DFT results

| Compound | Space group | Case | Theory | Remark | Result |
|---|---|---|---|---|---|
| bare Cu(111) | - | ordered monolayer of the thiol C10H5F17S (R-SH → RS* + ½ H2, R = 1H,1H,2H,2H-perfluorodecyl), 2.6 molecules per nm², 1 per cell | rev-vdW-DF2 | without the metal adatoms that real thiolates bind | gauche defect count of the molecular tails 1 per cell; average number of molecule–surface bonds 3 per molecule; average S(molecule)–Cu(surface) bond distance 2.45 Å |
| a-In–Ga–Zn–O with cation ratio In:Ga:Zn = 3:1:1 | - | O atom (bonded to 2 In and 1 Ga; 2.86 Å from the defect) at an O vacancy holding one H (charge +1; as H on metal; the missing O was bonded to 3 In and 1 Ga; nearest metals Ga at 1.7 Å, In at 2.3 Å, In at 2.6 Å, In at 2.7 Å and In at 3.3 Å) | LAK on r2SCAN geometries | such values missed their lab check; a learned potential made the glass | oxygen-17 quadrupolar coupling C_Q 6.20 MHz |
| ordered Hf0.5Zr0.5O2 | Pc | O–O complex (O(i)–O(i)), polar orthorhombic phase, Hf and Zr in alternate (001) planes, charge +2, on the O site with 2 Hf at 2.04 to 2.13 Å and 1 Zr at 2.17 Å and the O site with 2 Zr at 2.04 to 2.16 Å and 1 Hf at 2.13 Å, atom: Hf with 8 O at 2.01 to 2.69 Å, 2.1 Å from the defect | DFT (r2SCAN) | - | ground-state q_Bader(Hf) 2.63 e; Hf Bader charge variation ΔQ with respect to the perfect lattice -0.03 e |
| reaction Al(acac)Cl2* → AlCl2* + acac* on Al-terminated θ-CuAl2(001) | - | acac: acetylacetonate | optB88-vdW//rev-vdW-DF2 | this method puts whole depositions too far uphill; an adsorbate has partly split; the surface itself rearranges | ΔE of reaction with adsorbates at infinite separation 0.29 eV |
| CoSi(100) slab with one Ge atom substituted at the Si site 0.6 Å below its Co/Si-terminated surface | - | - | r2SCAN+rVV10 on rescaled rev-vdW-DF2 geometries | the same calculation in rev-vdW-DF2 missed its lab check on pure metals; the slab may have a lower magnetic state | E_segr from a like site at 4.4 Å depth to this site (negative if exothermic) -0.45 eV |
| gas-phase dissociative ionization e⁻ + WF6(NHMe2) → WF5(NHMe2)⁺ + F + 2 e⁻ | - | - | PBE0-D3(BJ)//ωB97X-D3(BJ) | not checked against measurements | thermochemical onset at 0 K 11.64 eV |
| aqueous Si–C hydrolysis by H2O in SiC or SiCO modeled as a Si(CH2SiH3)(OH)2-CH2SiH3 cluster | - | direct mechanism in pure water, no adduct, 3 extra explicit H2O | LC-ωPBE-D3(BJ)/SMD//B3LYP-D4 | this method missed its lab check | effective activation Gibbs energy at 25 °C (maximum rise above the lowest preceding minimum, reactants included) 199.6 kJ/mol; log10(k_Eyring/s⁻¹) per bond at 25 °C in pure water -22.2 |
| Sc/Nb co-substituted Pca2₁ HfO2 (Sc on 6.25% of cation sites, Nb on 6.25% of cation sites) | - | zero external stress, random alloy modelled by one Hf28Sc2Nb2O64 SQS | r2SCAN+rVV10 | - | effective coordination of O atoms 3.4; mean bond length around O 2.123 Å |